Within harmonic transition-state theory on RPBE//rev-vdW-DF2, the reaction Si2H6* + Br* → SiH3SiH2* + HBr* on Si-terminated tetragonal WSi2(112) (remark: a lower path, on which other bonds change too, may exist) is found to have a log10 of the forward rate constant in site⁻¹ s⁻¹ at 200 °C and unit coverages of -3.3, a log10 of the forward rate constant in site⁻¹ s⁻¹ at 300 °C and unit coverages of -0.7, a log10 of the forward rate constant in site⁻¹ s⁻¹ at 400 °C and unit coverages of 1.2 and a lg(k_rev/s⁻¹) at 300 °C, site-normalised, unit coverages of 4.6. Within harmonic transition-state theory on optB88-vdW//rev-vdW-DF2, the reaction Al(Me-amd)I* → AlI* + Me-amd* on Al/Co-terminated CoAl(110) (Me-amd: N,N'-dimethylacetamidinate) (remark: the same calculation in rev-vdW-DF2 missed its lab check on barriers; a bond is so stretched that an adsorbate may be little more than its pieces; the barrier may be far too high, as the path may not begin at the reactant's lowest pose) is found to have a log₁₀ of the forward rate constant k_f (s⁻¹) at 200 °C of 0.4, a log₁₀ of the forward rate constant k_f (s⁻¹) at 300 °C of 2.1 and a log₁₀ of the forward rate constant k_f (s⁻¹) at 400 °C of 3.2. decomposition of surface-bound Ir(cyclo-CCHCHCHCH)(CH2CHCHCH2) to adsorbed Ir(CH2CHCHCH2) and adsorbed cyclo-CCHCHCHCH on iridium (111) was studied in harmonic transition-state theory on r²SCAN+rVV10//rev-vdW-DF2 (remark: the same calculation in rev-vdW-DF2 missed its lab check on barriers; the saddle has no imaginary mode on a rigid slab), where its log₁₀ of the forward rate constant k_f (s⁻¹) at 200 °C equals -0.5, its log₁₀ of the forward rate constant k_f (s⁻¹) at 300 °C equals 1.9, its log₁₀ of the forward rate constant k_f (s⁻¹) at 400 °C equals 3.7 and its lg(k_rev/s⁻¹) at 300 °C, site-normalised, unit coverages equals 8.7. Within harmonic transition-state theory on r²SCAN+rVV10//rev-vdW-DF2, Cu(acac)2(ad) + H(ad) → Cu(acac)(ad) + acacH(ad) on the (111) face of copper (Hacac: acetylacetone (enol), acac: acetylacetonate) (remark: the same calculation in rev-vdW-DF2 missed its lab check on barriers; the saddle is only one stage's, and another may be higher; DFT didn't follow the whole path) is found to have a log10 of the forward rate constant in site⁻¹ s⁻¹ at 200 °C and unit coverages of 3.8, a log10 of the forward rate constant in site⁻¹ s⁻¹ at 300 °C and unit coverages of 5.3, a log10 of the forward rate constant in site⁻¹ s⁻¹ at 400 °C and unit coverages of 6.4 and a lg(k_rev/s⁻¹) at 300 °C, site-normalised, unit coverages of 7.3.